Computed values

tetragonal NaSrHgBi in No. 131, temperature: 300, bands: hse06, carriers: holes, doping: 19 | strained cells' stresses (r2SCAN+rVV10) | longitudinal modulus, as AMSET was given it: 60 GPa
orthorhombic RbSn3Sb3 in No. 36 | strained cells' stresses (r2SCAN) | longitudinal modulus, as AMSET was given it: 28 GPa
monoclinic InAl2Sb3 in No. 9 | strained cells' stresses (r2SCAN+rVV10) | longitudinal modulus, as AMSET was given it: 92 GPa
2H-BaNiO3 in P63/mmc, temperature: 900, bands: hse06, carriers: electrons, doping: 19 | strained cells' stresses (r2SCAN+U) | longitudinal modulus, as AMSET was given it: 138 GPa
monoclinic CsGaP2 in No. 4, temperature: 900, bands: hse06, carriers: holes, doping: 19 | strained cells' stresses (r2SCAN) | longitudinal modulus, as AMSET was given it: 63 GPa
cubic Lu3Cu3Sb4 in No. 220, temperature: 600, bands: hse06, carriers: holes, doping: 19 | strained cells' stresses (r2SCAN+rVV10) | longitudinal modulus, as AMSET was given it: 167 GPa
tetragonal Ag2BeSiTe4 in No. 82, temperature: 600, bands: hse06, carriers: electrons, doping: 19 | strained cells' stresses (r2SCAN) | longitudinal modulus, as AMSET was given it: 77 GPa
monoclinic Ba2SrC4N2 in No. 14, temperature: 900, bands: hse06, carriers: electrons, doping: 19 | strained cells' stresses (r2SCAN) | longitudinal modulus, as AMSET was given it: 92 GPa
monoclinic MgTe9 in No. 5, temperature: 600, bands: hse06, carriers: holes, doping: 19 | strained cells' stresses (r2SCAN+rVV10) | longitudinal modulus, as AMSET was given it: 45 GPa
tetragonal AgCu2PSe4 in No. 121, temperature: 600, bands: hse06, carriers: holes, doping: 19 | strained cells' stresses (r2SCAN) | longitudinal modulus, as AMSET was given it: 91 GPa
monoclinic In3SbTe3 in No. 8, temperature: 600, bands: hse06, carriers: holes, doping: 19 | strained cells' stresses (r2SCAN+rVV10) | longitudinal modulus, as AMSET was given it: 47 GPa
trigonal ordered CdSe0.8S0.2 in No. 156 | strained cells' stresses (r2SCAN+rVV10) | longitudinal modulus, as AMSET was given it: 74 GPa
rhombohedral BiGeTe3 in No. 148, temperature: 600, bands: hse06, carriers: holes, doping: 19 | strained cells' stresses (r2SCAN+rVV10) | longitudinal modulus, as AMSET was given it: 43 GPa
rhombohedral Ge2Te3 in No. 148, temperature: 600, bands: hse06, carriers: electrons, doping: 19 | strained cells' stresses (r2SCAN+rVV10) | longitudinal modulus, as AMSET was given it: 31 GPa
rock-salt ScN, temperature: 300, bands: hse06, carriers: holes, doping: 19 | strained cells' stresses (r2SCAN) | longitudinal modulus, as AMSET was given it: 438 GPa
LiNbO3-type ZnSnO3 in R3c, temperature: 300, bands: hse06, carriers: electrons, doping: 19 | strained cells' stresses (r2SCAN) | longitudinal modulus, as AMSET was given it: 307 GPa
rhombohedral Bi2SeS2 in No. 160 | strained cells' stresses (r2SCAN+rVV10) | longitudinal modulus, as AMSET was given it: 64 GPa
orthorhombic ordered Cd0.5Zn0.5Sb2 in No. 19, temperature: 600, bands: hse06, carriers: electrons, doping: 19 | strained cells' stresses (r2SCAN) | longitudinal modulus, as AMSET was given it: 68 GPa
β-V2O5, temperature: 900, bands: hse06, carriers: electrons, doping: 19 | strained cells' stresses (r2SCAN+rVV10) | longitudinal modulus, as AMSET was given it: 129 GPa
orthorhombic In2S3 in No. 70, temperature: 300, bands: hse06, carriers: electrons, doping: 19 | strained cells' stresses (r2SCAN) | longitudinal modulus, as AMSET was given it: 92 GPa
PtGeTe in P213, temperature: 300, bands: hse06, carriers: holes, doping: 19 | strained cells' stresses (r2SCAN+rVV10) | longitudinal modulus, as AMSET was given it: 229 GPa
tetragonal CuAu3Ga2Al2Te8 in No. 81 | strained cells' stresses (r2SCAN) | longitudinal modulus, as AMSET was given it: 84 GPa
tetragonal AuAlGeTe4 in No. 82, temperature: 600, bands: hse06, carriers: holes, doping: 19 | strained cells' stresses (r2SCAN+rVV10) | longitudinal modulus, as AMSET was given it: 65 GPa
half-Heusler VCoSn, temperature: 300, bands: hse06, carriers: holes, doping: 19 | strained cells' stresses (r2SCAN) | longitudinal modulus, as AMSET was given it: 248 GPa